Computed values

Hf-site Pd in HfSiO₄ (space group No. 141) was studied in HSE06 (remark: this charge state isn't settled), where its distance from the Pd atom to its nearest neighbour, O (charge +2) equals 1.90 Å, its displacement of the Pd atom from the lattice site (charge +2) equals 0.45 Å, its distance from the Pd atom to its nearest neighbour, O (charge 0) equals 1.94 Å, its displacement of the Pd atom from the lattice site (charge 0) equals 0.46 Å, its distance from the Pd atom to its nearest neighbour, O (charge -1) equals 2.01 Å and its displacement of the Pd atom from the lattice site (charge -1) equals 0.37 Å.
Within DD-RSH-CAM, Pd on Dy's site in Dy2O3 (space group Ia-3) (on the 8a site with 6 O neighbours at a mean 2.28 Å) is found to have a distance from the Pd atom to its nearest neighbour, O (charge -1) of 2.30 Å, a displacement of the Pd atom from the lattice site (charge -1) of 0.00 Å, a distance from the Pd atom to its nearest neighbour, O (charge -2) of 2.37 Å, a displacement of the Pd atom from the lattice site (charge -2) of 0.00 Å, a distance from the Pd atom to its nearest neighbour, O (charge -3) of 2.08 Å and a displacement of the Pd atom from the lattice site (charge -3) of 1.27 Å.
Within HSE06, Ta-site Pd in B-Ta₂O₅ is found to have a distance from the Pd atom to its nearest neighbour, O (charge -3) of 2.08 Å, a displacement of the Pd atom from the lattice site (charge -3) of 0.10 Å, a distance from the Pd atom to its nearest neighbour, O (charge -4) of 2.13 Å, a displacement of the Pd atom from the lattice site (charge -4) of 0.21 Å, a distance from the Pd atom to its nearest neighbour, O (charge -5) of 2.05 Å and a displacement of the Pd atom from the lattice site (charge -5) of 1.12 Å.
Within r²SCAN, Y-site Pd in rhombohedral YOF is found to have a distance from the Pd atom to its nearest neighbour, O (charge -2) of 2.10 Å, a displacement of the Pd atom from the lattice site (charge -2) of 0.99 Å, a distance from the Pd atom to its nearest neighbour, O (charge -3) of 2.05 Å and a displacement of the Pd atom from the lattice site (charge -3) of 1.11 Å.